## monoclinic CaHgCl4 (calcium mercury chloride) in P21/c
r2SCAN+rVV10 results
change of the mean refractive index with pressure: 48.78 10⁻³ per GPa
largest stress-optic coefficient: 74.52 per TPa
largest acousto-optic figure of merit for longitudinal sound: 121.61 10⁻¹⁵ s³/kg
largest Brillouin figure n⁷p²/ρv: 1139 10⁻⁹ m² s/kg